GGA-PBEsol predicts that NiPt₂Zn (Pmmm) (↑↓↑↓ spin stacking of (100) planes) has a D(E) averaged from about 0.4 eV below to about 0.4 eV above EF of 1.264 states/eV per atom, a maximum site-projected spin moment of 0.177 Bohr magnetons and a ΔE relative to the ferromagnetic (FM) start of 29.92 meV per Ni atom.
PBEsol+SOC gives S₇TeVW₃ (P3m1) a D(E) averaged from about 0.4 eV below to about 0.4 eV above EF of 0.191 states/eV per atom, a maximum site-projected spin moment of 0.700 Bohr magnetons and a magnitude of the largest atomic orbital magnetic moment of 0.003 Bohr magnetons.
HSE predicts that Nb4Mn4Ni4Tl3Ga (P-43m) (on the lattice of Nb4Mn4Ni4Al3Ga) has a D(E) averaged from about 0.4 eV below to about 0.4 eV above EF of 0.529 states/eV per atom.
r²SCAN predicts that Mn4Co8ZnIn3 (Pm-3m) (+1% biaxial strain in the (110) plane, other dimensions held) has a D(E) averaged from about 0.4 eV below to about 0.4 eV above EF of 0.903 states/eV per atom, a near-EF spin polarization of -48.29 % and a maximum site-projected spin moment of 3.643 Bohr magnetons.
r²SCAN predicts that AuPd₂Tl (Pm-3m) has a D(E) averaged from about 0.4 eV below to about 0.4 eV above EF of 0.411 states/eV per atom.
r²SCAN+rVV10 gives Al₆Mn (Cmcm) (uniaxial strain ε = -1.6% along [010]) a D(E) averaged from about 0.4 eV below to about 0.4 eV above EF of 0.297 states/eV per atom, a strain energy of 2.393 meV atom⁻¹ and a uniaxial stress σ (positive in tension) of -3.180 GPa.
GGA-PBEsol gives NiS₃Y (Pnma) (biaxially strained by -2% in the (001) plane) a D(E) averaged from about 0.4 eV below to about 0.4 eV above EF of 0.505 states/eV per atom, a strain energy of 1.115 meV atom⁻¹ and an average in-plane normal stress (+ tensile, − compressive) of -0.183 GPa.
optB88-vdW+U gives Cu₂O₅Sr₂ (Pbam) a D(E) averaged from about 0.4 eV below to about 0.4 eV above EF of 0.479 states/eV per atom.
r²SCAN predicts that Fe₄MnNiPt₂ (Pm) has a D(E) averaged from about 0.4 eV below to about 0.4 eV above EF of 0.623 states/eV per atom, a near-EF spin polarization of -52.89 %, a maximum site-projected spin moment of 3.842 Bohr magnetons and a ΔE relative to the Pmmm configuration of 3.368 meV atom⁻¹.
r²SCAN gives Co₈Hf (I4/mmm) (↑↓↑↓ spin stacking of (001) planes) a D(E) averaged from about 0.4 eV below to about 0.4 eV above EF of 1.395 states/eV per atom and a maximum site-projected spin moment of 1.435 Bohr magnetons.
OFR2 gives Ge₄Ni₃PtRh₄ (P-43m) (pressurized to 12 GPa) a D(E) averaged from about 0.4 eV below to about 0.4 eV above EF of 0.425 states/eV per atom.
vdW-DF2 gives Mo3VS8 (P-6m2) a D(E) averaged from about 0.4 eV below to about 0.4 eV above EF of 0.144 states/eV per atom, a near-EF spin polarization of -32.34 % and a maximum site-projected spin moment of 1.066 Bohr magnetons.